SrTa3O6 in R3m, tungsten replacing tantalum, 1 in 15 by optB88-vdW => density of states N(E) averaged over approximately EF ± 0.4 eV 0.396 states/eV per atom
MnCu3Al6 in P3m1, mercury replacing aluminum (site 3 of 6), 1 in 24 by LDA => density of states N(E) averaged over approximately EF ± 0.4 eV 0.388 states/eV per atom, near-EF spin polarization -35.03 %, maximum local spin moment 1.280 Bohr magnetons
MoPt2Ge3 in Pmc21, neutral Pt vacancy (10-fold site), 24-atom cell by HSE12 => density of states N(E) averaged over approximately EF ± 0.4 eV 0.192 states/eV per atom
VNbCSn in P-3m1, molybdenum replacing vanadium, 1 in 8 by GGA-PBEsol => density of states N(E) averaged over approximately EF ± 0.4 eV 0.643 states/eV per atom